Calculated properties

Compound, Symmetry, Case, Theory, Result
Y2ThS4, Cmmm, -, r²SCAN, shear modulus G 38 GPa; E 96 GPa
RhBe3, P63/mmc, no spin, r²SCAN, ΔE_f -0.46 eV atom⁻¹
tetragonal ThOs2Si2, I4/mmm, -, r²SCAN, mass density 12.75 g/cm³; E_hull (compound itself excluded from the hull) -140 meV per atom; cohesive energy 7.09 eV atom⁻¹; DOS at the Fermi level 0.49 per eV per atom
cubic CaCdCr4Te8, F-43m, -, r2SCAN fit to orders, spin-wave bandwidth (total-energy mapping method) 111 meV; θ_CW (fit to energies of magnetic configurations) 426 K; spin-wave stiffness D from energy mapping 137 meV Å²
rhombohedral silver metaphosphate, R3, -, GGA-PBE, mass density 1.39 g/cm³; E_hull (compound itself excluded from the hull) 36 meV per atom; cohesive energy 4.57 eV atom⁻¹
CaAu2Al2, P4/nmm, -, r²SCAN, ΔE_f -0.69 eV atom⁻¹
Rb2NaBiF6, Fm-3m, -, GGA-PBE, shear modulus G 16 GPa; E 40 GPa
tetragonal LaCuBi2, P4/nmm, -, r²SCAN, shear modulus G 24 GPa; E 65 GPa